Computed values

Zn2FeTi6 (P-62m, No. 189) by DFT (r2SCAN) -> max. atomic-sphere spin moment ms 1.11 μ_B
Eu2ZnVO2Se2 (P3m1) by DFT (r2SCAN) -> max. atomic-sphere spin moment ms 6.60 μ_B